We ran r2SCAN on Fe3Ge2NiZr3 (space group P-62m) and found that its magnetization is 0.59 T and its degree of spin polarisation at the Fermi energy is -11 %.
When C18H22N4O8 (space group P-1) is calculated with r2SCAN+rVV10, the conduction-band effective mass is 4.60 mₑ.
When AuGa12Y3 (space group P4/mmm) is calculated with r2SCAN, the heat of formation is -0.4 eV/atom.
When CoNb3O24P6 (space group P1) is calculated with r2SCAN+U, the effective density of states at the valence band edge at 300 K is 1.2e+21 cm^-3, the separation of the two highest valence bands in the VBM spin channel is 0.00 eV and the absolute VBM↑–VBM↓ separation is 0.02 eV.
We ran r2SCAN on C2RhSTi4 (space group P-6m2) and found that its DOS at E_F is 0.27 per eV per atom.
When Ga2SnY2 (space group P4/mbm) is calculated with r2SCAN, the mean net atomic charge of Y from Bader analysis is 1.54 e, the mean net atomic charge of Ga from Bader analysis is -1.16 e and the mean net atomic charge of Sn from Bader analysis is -0.77 e.
When Bi2NiCoO6 (space group P21/c) is calculated with r2SCAN+U, the ρλ product along the least favorable axis is 49.4 ×10⁻¹⁶ Ω m² and the current spin polarization is 25 %.
When BRh3Zn (space group P63/mmc) is calculated with r2SCAN, the computed E_g is 0.0 eV.
We ran r2SCAN on AlTiZn6 (space group Cmmm) and found that its average atomic basin volume of titanium from Bader analysis is 11.3 Å3, its average atomic basin volume of zinc from Bader analysis is 15.9 Å3 and its average atomic basin volume of aluminum from Bader analysis is 11.0 Å3.
When InLuPd (space group P-62m) is calculated with r2SCAN, the 5d-projected local density of states at the Fermi level per eV per lutetium atom is 0.97, the 4f-projected local density of states at the Fermi level per eV per lutetium atom is 0.003, the 4d-projected local density of states at the Fermi level per eV per palladium atom is 0.17, the 5s-projected local density of states at the Fermi level per eV per indium atom is 0.035 and the 5p-projected local density of states at the Fermi level per eV per indium atom is 0.70.
We ran r2SCAN+rVV10 on Tl2Cu2ThTe4 (space group C2/m) and found that its average atomic basin volume of thallium from Bader analysis is 31.8 Å3, its average atomic basin volume of copper from Bader analysis is 15.7 Å3, its average atomic basin volume of thorium from Bader analysis is 23.2 Å3 and its average atomic basin volume of tellurium from Bader analysis is 37.6 Å3.
We ran r2SCAN with spin–orbit coupling on Al4CdSSb4 (space group R3m) and found that its spin-splitting energy ΔE (VB) is 0.00 meV, its spin-splitting energy ΔE (CB) is 2 meV and its CB spin-splitting coefficient α is 0.21 eV Å.
We ran r2SCAN+U shifted to the HSE06 gap on cesium manganate (space group Pnma) and found that its n(0) is 1.85, its high-frequency dielectric constant ε_∞ is 3.41, its n(589 nm) is 1.98, its long-wavelength birefringence is 0.034, its Δn(589 nm) is 0.104 and its absorption threshold for vertical transitions at α = 1 μm⁻¹ is 2.09 eV.
When Ir5GaAl4 (space group P4/mmm) is calculated with r2SCAN, the Re(ε) at 633 nm is 2.2 and the absorptive part ε_2 of the complex permittivity for 633 nm light is 15.
When LiO6OsW (space group P42nm) is calculated with r2SCAN shifted to the HSE06 gap, the refractive index at 589 nm (E ⊥ c) is 4.23 and the refractive index for 589 nm light polarised parallel to the c-axis is 4.18.
When C3Mo2Sc4Sn3 (space group C2/c) is calculated with r2SCAN, the number of electrons in occupied 5p states per Sn atom is 2.8, the DOS-weighted average of E − E_F over occupied Sn 5p states is -3.18 eV, the number of electrons in occupied 2p states per C atom is 3.3 and the DOS-weighted average of E − E_F over occupied C 2p states is -3.59 eV.